First-principles data

compound  symmetry  functional  bulk modulus in HSE06 [GPa]  shear modulus in HSE06 [GPa]  Young's modulus in HSE06 [GPa]  experimental value
SrN6  Fddd, #70  HSE  38.5  18  47  bulk modulus 26 GPa